TiN(001)/m-HfO2(010)/TiN(001) stack with 3.7 extra O atoms per nm², F on O's site (2.0 Å into the monoclinic HfO2(010) from the electrode's outer plane; nearest its centre are F at 0.0 Å, Hf at 2.2 Å and Ti at 2.2 Å) in a stack | PBEsol on r2SCAN geometries (remark: atoms' shifts narrowly missed their lab check; one small model of the interface) | N 1s ΔBE due to the defect (initial state, single atom, r = 3.1 Å from the defect centre) 0.03 eV | N 1s ΔBE due to the defect (initial state, single atom, r = 3.2 Å from the defect centre) 0.03 eV | Ti 2p ΔBE due to the defect (initial state, single atom, r = 3.3 Å from the defect centre) 0.02 eV
Si3N4 on the polar faces of Al0.25Ga0.75N, N dangling bond (backed by two Si) (charge -1; 3.2 Å into the amorphous Si3N4 from the interface at the metal face (0001) of Al0.25Ga0.75N; nearest its centre are N at 0.0 Å, Si at 1.7 Å and Si at 1.7 Å) in a stack | PBEsol on HSE06 geometries (remark: atoms' shifts narrowly missed their lab check; one small model of the interface; the defect has rebonded away from its first site) | initial-state N 1s core-electron binding energy shift (ΔCEBE) induced by the defect on one atom lying 2.9 Å from its centre, the lower in value of 2 classes at that radius -0.41 eV | initial-state N 1s BE shift due to the defect for the atom with the higher of 2 distinct values 2.9 Å from its center -0.21 eV | initial-state N 1s core-electron binding energy shift (ΔCEBE) induced by the defect on one atom lying 3.1 Å from its centre, the lower in value of 2 classes at that radius -0.29 eV | initial-state N 1s BE shift due to the defect for the atom with the higher of 2 distinct values 3.1 Å from its center -0.16 eV | initial-state N 1s core-electron binding energy shift (ΔCEBE) induced by the defect on one atom lying 3.4 Å from its centre, the lower in value of 2 classes at that radius -0.46 eV | initial-state N 1s BE shift due to the defect for the atom with the higher of 2 distinct values 3.4 Å from its center -0.26 eV